DFT results

- gas-phase abstraction Ru(C2H5)Cp(CO)2 + CH3 → Ru(C2H4)Cp(CO)2 + CH4: ωB97X-D3(BJ) Hirshfeld charge of Ru in the first product 0.32 e, C-H distance (new bond, second product) 1.10 Å, C-H Mayer BO (bond formed, product 2) 1.00, Hirshfeld charge of the carbon atom in the second product -0.17 e
- gaseous AlMe2(NEtMe), name: (ethylmethylamido)dimethylaluminium: CCSD(T)//ωB97X-D3(BJ) (remark: not checked against measurements) IP_ad 7.74 eV
- rutile TiO2, (110) film clamped to the lattice of RhO2, space group Cmm2: r²SCAN+rVV10 (remark: not checked against measurements) energy of the strained cell relative to the stress-free cell 72.7 meV per formula unit, average in-plane stress (tensile positive) 3.5 GPa, film in-plane strain set through the basal cell parameter (positive in tension) -2.44 %, in-plane epitaxial strain applied through c (positive for tension) 4.56 %
- gas-phase dissociation Te(iPr)F → TeF + iPr: PBE0-D3(BJ)//ωB97X-D3(BJ) (remark: not checked against measurements) dissociation energy at 0 K 2.11 eV
- gaseous V(vinyl)Cl2, name: dichloro(vinyl)vanadium: ωB97M-V//ωB97X-D3(BJ) (remark: not checked against measurements; a ground state's spin is unsure) IP_ad 8.46 eV
- cubic Al in Fm-3m, freestanding 0.76-nm-diameter nanowire oriented along the [110] direction, 8-atom cell, competing spin state with max. moment magnitude 0.03 μ_B and Σm_i = 0.13 μ_B: r²SCAN (remark: not checked against measurements; another spin state competes) ballistic conductance per unit cross-sectional area along the wire at room temperature 1.86 ×10¹⁵ S/m²
- gas-phase reaction BCl2(OiPr) → BCl(OiPr) + Cl: a collision-limit estimate on r²SCAN-D4//PBE0-D3(BJ) (remark: not checked against measurements) upper-bound log10 k(p→∞) at 200 °C, with k in s⁻¹ -36.6, upper-bound log10 k(p→∞) at 300 °C, with k in s⁻¹ -27.2, upper-bound log10 k(p→∞) at 400 °C, with k in s⁻¹ -20.6
- isolated neutral Ru–Pb atom pair, lowest electronic state found, classical scattering, repulsive part of the potential, vs. center-of-mass energy: scalar-relativistic ωB97M-V (remark: not checked against measurements) momentum-transport cross section for collisions at 100 eV 5.70 Å², momentum-transport cross section for collisions at 300 eV 3.70 Å², momentum-transport cross section for collisions at 1000 eV 2.12 Å², momentum-transport cross section for collisions at 3000 eV 1.19 Å²